Calculated properties

HISS predicts that V_O defect in the interface region of a-Al2O3 on a-InGa3Zn2O8 (0.3 Å into the amorphous InGa3Zn2O8 from interface 1, at a site bonded to 1 Al + 1 Ga + 1 Zn) (remark: one site in one model; shallow levels aren't counted; includes a wider rearrangement of the stack; a lower structure may be missing) has a stable charge with the Fermi level at the VBM of amorphous InGa3Zn2O8 of 2 e and a stable charge with the Fermi level at the CBM of amorphous InGa3Zn2O8 of 0.00 e.